Simulation summary

reaction Rh(CH2CHCHCH2)(Cp)* → Rh(CH2CHCHCH)(Cp)* + H* on Rh(111) by rev-vdW-DF2 (remark: this method puts whole depositions too far uphill) → reaction energy (each species adsorbed separately) -0.66 eV
polar orthorhombic (Pca21) HfO2 with Sc on 6.25% of the cation sites, compensating vacancies on 1.56% of the O sites and uncompensated vacancies on 1.56% of the O sites, stress-free, one quasi-random Hf30Sc2O62 cell, single domain, axis 1 the long one and 3 along the polarization as counted from fluorite by DFT (LDA) (remark: not checked against measurements) → piezoelectric constant e33 -1.44 C/m², piezoelectric constant e31 -1.02 C/m², piezoelectric constant e32 -1.22 C/m², piezoelectric constant e15 -0.11 C/m², piezoelectric constant e24 0.73 C/m²
4H-SiC (space group P63mc), vacancy of Si, 4H polytype, charge -2, spin 1, on the quasi-cubic site of Si, about Cs symmetry, nucleus: Si with 4 C at 1.82 to 1.90 Å, 3.69 Å from the atom with the most spin, mean of 2 alike by PBEsol on HSE06 geometries (remark: not fully relaxed) → net spin on the atom (in its Voronoi cell) 0.012 electrons
antiparallel bilayer of H-WTe2 on H-MoTe2 sliding from AbA BaB to AbA CbC stacking, stacking notation starts at the bottom, capitals mark anions, common in-plane lattice imposed on the layers by optB86b-vdW (remark: not checked against measurements) → lattice constant 3.523 Å, change in the electrostatic potential step (vacuum above minus below) -2.6 mV, switchable 2D polarization (half the magnitude of the change in the vertical dipole per area) 0.012 pC/m
diamond cubic Si (space group Fd-3m), interstitial Ge, charge +1, spin 1/2, about C3v symmetry, nucleus: Si with 4 Si at 2.34 to 2.49 Å and 1 Ge at 2.46 Å, 2.46 Å from the atom with the most spin, mean of 3 alike by DD-PBE0 on HSE06 geometries (remark: this charge is never the stable one; probably depends on the cell's size) → net spin on the atom (in its Voronoi cell) 0.035 electrons
fcc Al(111) dosed at random with Cl to 3.6 atoms/nm² and then annealed, arithmetic mean, n = 2 samples, simulation cell 111 Å² in area by DFT-r2SCAN → mean Al-Cl bond length between added atoms and the substrate 2.20 Å
vapor-phase conversion of Ga(CH3)3 and TiCl4 into Ga(CH3)2Cl and Ti(CH3)Cl3 by exchange of ligands by ωB97X-D3(BJ) → transition-state entropy at 298 K and 1 bar (relative to the separated reactants, singlet path, step 1 of 2) -197.0 J/(mol K), zero-point contribution to the transition-state enthalpy (relative to the separated reactants, singlet path, step 1 of 2) 9.0 kJ/mol
amorphous 5:1:3 indium-gallium-zinc oxide, O atom (bonded to 4 Zn at 1.92 to 2.03 Å), pristine, quenched model 4 by r2SCAN with semicore states (remark: such values missed their lab check; a learned potential made the glass) → quadrupole coupling C_Q of ¹⁷O 1.66 MHz
the aqueous equilibrium C4H16N3³⁺ ⇌ C4H15N3²⁺ + H⁺, ligand, in any protonation state: diethylenetriamine by ωB97M-V/SMD//B3LYP-D4 with 12 explicit outer waters plus a DLPNO-CCSD(T) correction found without them (remark: the method's mean absolute error on like measurements is 1.0 log units) → pKa at 25 °C 6.4
amorphous 3:1:1 indium-gallium-zinc oxide, O atom (bonded to 4 In; 3.12 Å from the defect) at an O vacancy holding two H (charge +2; as one H on metal and a hydroxyl; the missing O was bonded to 1 In and 3 Zn; nearest metals In at 2.0 Å, Zn at 2.1 Å, Zn at 2.3 Å, Zn at 2.8 Å and Zn at 3.1 Å) by DFT-r2SCAN (remark: not checked against measurements; a learned potential made the glass; without the cell's charged background, about 0.2 eV higher per unit of positive charge; with the core hole its sign may differ) → initial-state O 1s binding-energy shift (relative to its element's mean in the defect-free film) 0.20 eV, initial-state O 1s binding-energy shift (relative to the same atom without the defect) 0.03 eV
polar Pca2₁ HfO2 containing Sr on 3.12% of cation sites together with compensating O-site vacancies on 1.56% of O sites, ε_biax = +2%, (111) film, one Hf31SrO63 SQS, monodomain, axes: 1 long, 3 along P (P = 0 in fluorite) by DFT-r2SCAN (remark: not checked against measurements) → piezoelectric constant e33 -1.47 C/m², piezoelectric constant e31 -2.97 C/m², piezoelectric constant e32 -1.84 C/m², piezoelectric constant e15 -0.60 C/m², piezoelectric constant e24 0.44 C/m²
the reaction MoOCl4* → MoOCl3* + Cl* on Mo(110) precovered with 23.2 B per nm², 1.12 nm² cell by r2SCAN+rVV10//rev-vdW-DF2 (remark: the same calculation in rev-vdW-DF2 missed its lab check on clean surfaces' barriers; an adsorbed state may be short-lived) → activation barrier from the adsorbed reactant 0.26 eV
AlClBr + Br⁺ + 2e⁻ channel in the electron ionization of gas-phase AlClBr2 by PBE0-D3(BJ)//ωB97X-D3(BJ) (remark: not checked against measurements) → thermochemical threshold energy at 0 K 15.86 eV
amorphous In-Ga-Zn oxide (In:Ga:Zn = 1:3:2), Ga atom (with a share of the trapped electrons; neighbours O at 1.85, 1.87 and 1.90 Å; nearest metal In at 2.57 Å; 3.33 Å from the defect) at interstitial H (charge -1; as a hydroxyl; nearest metals Ga at 2.4 Å, Ga at 2.5 Å, Zn at 2.6 Å, Zn at 2.7 Å and In at 2.8 Å) by r2SCAN ΔSCF (remark: not checked against measurements; a learned potential made the glass; metals trap two of the electrons, and in HSE06 such forms are almost never as stable as charge +1; without the cell's charged background, about 0.2 eV higher per unit of positive charge) → core-level Ga 2p binding-energy shift (relative to its element's mean in the defect-free film) -0.30 eV
a-Si3N4 with 4.3 NH2/nm² and 4.3 NH/nm², O atom (bonded to Ru; accepting 2 H bonds from N) of intact adsorbed RuO4, coverage = 0.86/nm2 by r2SCAN on r2SCAN+rVV10 geometries (remark: one small patch, and a learned potential made the glass; the surface is metastable, as it has a lower form; a bond of the surface opens; less sure, as electrons probably drifted into a level that the hole pulls down) → Bader charge of O (with the core hole, counting its charge) -0.51 e, local spin moment of O (with the core hole) 0.00 μB, adsorbate's gain of Bader electrons with the core hole (which overstates the charge transfer) 0.51
polar Pca2₁ ZrO2 containing Ba on 3.12% of cation sites together with compensating O-site vacancies on 1.56% of O sites, no applied stress, one SQS realization with cell contents Zr31BaO63 by DFT-r2SCAN (remark: not checked against measurements) → Hill bulk modulus 190 GPa, Hill shear modulus 98 GPa
decomposition AlBr2I* → AlBr2* + I* over Al-terminated γ-TiAl(110) by RPBE//rev-vdW-DF2 (remark: the saddle is mainly another motion than the bond's breaking) → activation barrier from the adsorbed reactant 0.06 eV, energy of the transition state relative to the gas-phase reactant -1.22 eV
isolated system of one neutral neon atom and one neutral iridium atom, energies in the center-of-mass system, collision at zero impact parameter, lowest state found by scalar-relativistic PBE0 (remark: not checked against measurements) → distance of closest approach (at 300 eV) 0.732 Å, distance of closest approach (at 1000 eV) 0.520 Å, distance of closest approach (at 3000 eV) 0.3562 Å
amorphous 4:2:3 indium-gallium-zinc oxide, O atom (neighbours In at 2.14 Å (which has 4 O), In at 2.17 Å (6 O), In at 2.37 Å (6 O), In at 2.38 Å (7 O); 2.74 Å from the defect) at an O vacancy holding one H (charge +1; as H on metal; the missing O was bonded to 2 In and 2 Zn; nearest metals Zn at 1.8 Å, Zn at 1.9 Å, In at 2.0 Å, In at 2.6 Å and In at 3.7 Å) by LAK ΔSCF on r2SCAN geometries (remark: not checked against measurements; a learned potential made the glass; without the cell's charged background, about 0.2 eV higher per unit of positive charge) → core-level O 1s binding-energy shift (relative to its element's mean in the defect-free film) -0.16 eV
surface decomposition of CH3CH(CH3)O* to CH3CHCH3* + O* on the Si termination of TiSi2(111) in the C54 phase by harmonic transition-state theory on optB88-vdW//rev-vdW-DF2 (remark: the same calculation in rev-vdW-DF2 missed its lab check on barriers) → log10 of the forward rate constant in s⁻¹ (200 °C) 4.3, log10 of the forward rate constant in s⁻¹ (300 °C) 5.9, log10 of the forward rate constant in s⁻¹ (400 °C) 7.1, log10 of the backward rate constant in s⁻¹ (300 °C, per site at unit coverages) -0.3
hydroxylated α-Al2O3(0001), with 15.3 bridging OH per nm², band of the bend of OH bonded to two Al (mixed with the Al-O stretch of OH bonded to two Al; the 4th highest in wavenumber of 4 such; one mode per cell) at the reacting site after the step O-H* + O-MoF5* → (O)2MoF4* + HF (earlier: MoF6 binds at O-H and loses F as HF), 1.4 nm² cell by rev-vdW-DF2 (remark: such values missed their lab check in r2SCAN+rVV10; the product may have lower forms; less sure, as it couples to atoms that were held) → harmonic wavenumber 712 cm-1
an isolated pair of neutral W and Pt atoms, lowest electronic state found, relative to the separate atoms by scalar-relativistic Hartree-Fock (remark: not checked against measurements; lacks spin-orbit coupling, which matters here) → interaction energy (1.1 Å apart) 184.0 eV, interaction energy (1.2 Å apart) 113.9 eV, interaction energy (1.3 Å apart) 70.83 eV, interaction energy (1.4 Å apart) 44.30 eV, interaction energy (1.5 Å apart) 27.90 eV, interaction energy (1.6 Å apart) 17.54 eV
the reaction Ir(EtCp)(cod)* → Ir(cyclo[C(CHCH3)CHCHCHCH])(cod)* + H* on Si-terminated IrSi(011) (axes b < a < c), cod: 1,5-cyclooctadiene by rev-vdW-DF2 (remark: the barrier may be too low, as DFT didn't follow the whole path; the barrier may be far too high, as the path may not begin at the reactant's lowest pose) → C-H distance in the transition state (breaking bond) 1.80 Å, magnitude of the transition state's imaginary frequency (rigid slab) 70 cm-1, net Bader charge on the adsorbate in the transition state -0.36 e, zero-point correction to the forward barrier -0.18 eV
amorphous 2:1:1 indium-gallium-zinc oxide, O atom (bonded to 2 In and 1 Zn; 3.05 Å from the defect) at interstitial H (charge +1; as a hydroxyl; nearest metals Zn at 2.6 Å, In at 2.6 Å, In at 2.6 Å, Zn at 3.0 Å and Ga at 3.0 Å) by HSE06 on r2SCAN geometries (remark: such values missed their lab check; a learned potential made the glass) → quadrupole coupling C_Q of ¹⁷O 5.72 MHz